Crystal; Space group; Case; Functional; Remark; Result
4H-carborundum; P63mc, No. 186; rhodium at the carbon position, 4H structure, k site of the C sublattice, defect charge +1; PBEsol; from a small supercell, whose images affect the defect strongly; "on-site force constant of Rh along the softest direction 18.8 eV/Å²; on-site force constant of Rh along the intermediate principal axis 18.8 eV/Å²; maximum principal value of the onsite force-constant tensor Φii of the rhodium atom 24.6 eV/Å²"
bare W(110) versus amorphous Si3N4 with 4.3 NH2 and 4.3 NH per nm²; -; "initial uptake of MoCl5 after the inhibitor isopropanol (100 Pa; a layer with a one-molecule gap in each cell wherever it stays), precursor at 10 Pa"; transition-state theory on rev-vdW-DF2//r²SCAN+rVV10 (no better than guessing on published processes); "this method missed its lab check on sticking probabilities; first steps on ideal surfaces, not a film's selectivity; one patch of a glass that a learned potential made; the slab has a lower form; this approach missed its lab check on selectivity; uptake on Si3N4 is rough; uptake on W(110) is rough"; "log10 uptake rate on W(110) minus log10 uptake rate on Si3N4 at 250 °C 0.0; log10 uptake rate on W(110) minus log10 uptake rate on Si3N4 at 400 °C 0.5"
rhodium aluminide (RhAl); Pm-3m, No. 221; slip along [001] on the (110) plane, 2% biaxial compressive strain in the plane; r2SCAN; not checked against measurements; "unstable stacking fault energy γ_usf with relaxation only normal to the slip plane 1561 mJ/m²; u_max/u_slip on the γ-line, with relaxation only perpendicular to the slip plane 0.5; peak restoring shear stress from the GSFE curve, normal-only relaxation 16.97 GPa"
β-gallia; -; germanium at the gallium position adjacent to the hydrogen interstitial, charge 0, at a 4-fold site of Ga, C1 symmetry, local vibrational mode: the 2nd highest of 3, mainly a stretch of Ga-H; PBEsol at r²SCAN's lattice; -; harmonic vibrational frequency 1281 cm⁻¹
Se-site Y in free-standing 1T-PtSe2 single layer; -; -; rev-vdW-DF2; "the same atoms are lower as another defect; such values missed their lab check"; "(+/0) level relative to the valence band maximum 0.28 eV; (+/0) level's depth below the conduction band minimum 1.03 eV; (+1/0) charge transition level relative to the vacuum level -5.58 eV; (0/−) level relative to the valence band maximum 0.75 eV; (0/−) level's depth below the conduction band minimum 0.55 eV; (0/-1) charge transition level relative to the vacuum level -5.11 eV"
a-In–Ga–Zn–O with cation ratio In:Ga:Zn = 1:3:2; -; "O atom (bonded to 1 In, 1 Ga and 1 Zn; 3.24 Å from the defect) at an O vacancy holding one H (charge +1; as H on metal; the missing O was bonded to 1 In and 2 Ga; nearest metals Ga at 1.8 Å, In at 2.1 Å, Ga at 2.8 Å, Ga at 3.2 Å and Ga at 3.2 Å)"; r2SCAN; "such values missed their lab check; a learned potential made the glass"; "C_Q(¹⁷O) 5.87 MHz; asymmetry parameter η of the electric field gradient tensor 0.59"
reaction Rh(EtCp)* → Rh* + (EtCp)* on Rh(111); -; -; r²SCAN+rVV10//rev-vdW-DF2; "the same calculation in rev-vdW-DF2 missed its lab check; DFT didn't follow the whole path; the slab's lower magnetic state isn't used"; transition-state energy relative to the adsorbed reactant 1.00 eV
an isolated pair of neutral Cl and Y atoms; -; lowest electronic state found, relative to the separate atoms; scalar-relativistic MP2; not checked against measurements; "pair potential V(r) at r = 1.4 Å 23.54 eV; pair potential V(r) at r = 1.5 Å 14.14 eV; pair potential V(r) at r = 1.6 Å 7.576 eV; pair potential V(r) at r = 1.8 Å -0.210 eV; pair potential V(r) at r = 2 Å -3.819 eV; pair potential V(r) at r = 2.2 Å -5.230 eV"